DFT-PBEsol run on InSSe2Y4 (No. 139) finished: electronic density of states near the Fermi level (within about 0.4 eV) = 0.308 states/eV per atom, shear modulus (VRH average) = 43.09 GPa, Young's modulus (Voigt–Reuss–Hill average) = 109.0 GPa, c11 = 186.3 GPa, c12 = 22.62 GPa, c13 = 19.07 GPa
DFT-PBEsol run on Al2In2N3P (No. 6), neutral P-site vacancy (VP), simulation box of 32 atoms finished: electronic density of states near the Fermi level (within about 0.4 eV) = 0.103 states/eV per atom
DFT-r2SCAN run on Sn4AsSeS2 (P2/m), neutral S-on-As antisite, 32-atom cell finished: electronic density of states near the Fermi level (within about 0.4 eV) = 0.284 states/eV per atom
DFT-r2SCAN run on Hf4N7Zr3 (No. 12) finished: electronic density of states near the Fermi level (within about 0.4 eV) = 0.312 states/eV per atom
SOGGA run on CrMnV3 (No. 15), Cu atom occupying a Mn lattice site (Cu(Mn)), 1-in-6 replacement finished: electronic density of states near the Fermi level (within about 0.4 eV) = 0.784 states/eV per atom
DFT-PBEsol run on AlAuSr2 (No. 160) finished: electronic density of states near the Fermi level (within about 0.4 eV) = 0.835 states/eV per atom
r²SCAN+rVV10 run on tantalum disilicide (No. 153) finished: electronic density of states near the Fermi level (within about 0.4 eV) = 0.284 states/eV per atom
DFT-r2SCAN run on Rh2ScSi2 (No. 139) finished: electronic density of states near the Fermi level (within about 0.4 eV) = 0.407 states/eV per atom
DFT-PBEsol run on Ag3NiPd2Sn2 (No. 6), Li atom occupying a Pd lattice site (LiPd) (site 2 of 2), 1-in-8 replacement finished: electronic density of states near the Fermi level (within about 0.4 eV) = 0.458 states/eV per atom
DFT (LDA) run on Hf3Ta3VZr2 (No. 146) finished: electronic density of states near the Fermi level (within about 0.4 eV) = 1.308 states/eV per atom
DFT-r2SCAN run on GaMn2Ta (No. 225), neutral Mn-site vacancy (VMn), simulation box of 32 atoms finished: electronic density of states near the Fermi level (within about 0.4 eV) = 0.580 states/eV per atom, degree of spin polarisation around EF = -1.92 %, total spin moment per cell = 38.03 μ_B, largest atomic spin magnetic moment = 3.409 μ_B
DFT-PBEsol run on LaAu5Ga2Sn (P4/mmm), neutral Sn vacancy, 36-atom cell finished: electronic density of states near the Fermi level (within about 0.4 eV) = 0.392 states/eV per atom
DFT-HSE06 run on N6YZr5 (No. 12), neutral interstitial H (H(i)), simulation box of 36 atoms finished: electronic density of states near the Fermi level (within about 0.4 eV) = 0.255 states/eV per atom
r²SCAN+rVV10 run on CoV7 (No. 229), Zr atom occupying a vanadium lattice site (Zr(V)) (next to 8 V), 1-in-28 replacement finished: electronic density of states near the Fermi level (within about 0.4 eV) = 1.236 states/eV per atom
DFT-HSE06 run on Ir9V2Zn (No. 123), Ga atom occupying a Zn lattice site (Ga(Zn)), 1-in-4 replacement finished: electronic density of states near the Fermi level (within about 0.4 eV) = 0.524 states/eV per atom
DFT-r2SCAN run on PdPt2Ta (No. 59) finished: electronic density of states near the Fermi level (within about 0.4 eV) = 0.435 states/eV per atom